hydroxylated α-Al2O3(0001) surface with 15.3 bridging OH groups per nm², Al atom (in C2H6Al; bonded to 2 C, and to 2 O of the surface) of the adsorbed product of the step O-SiMe3* + AlMe3 → O-AlMe2* + SiMe4 (earlier: SiMe3(NMe2) binds at O-H and loses NMe2 as HNMe2), adsorbate coverage of 0.73 per nm² by HSE06 ΔSCF on r2SCAN+rVV10 geometries (remark: its lab check passed, but had no case like this; its calibration, in a metal, may not carry over; the product may have lower forms) -> Al 2p3/2 XPS binding energy referred to the vacuum level of the surface before adsorption and calibrated to a single measured peak 77.16 eV